HSE06 gives tetragonal strontium indium gold nitride Sr4InAu3N4 [I4mm, no. 107] (remark: doubtful: it includes the strain energy of another functional's geometry) an energy of mixing from SrInN and SrAuN in the P4/nmm structure of -2.990 meV/atom.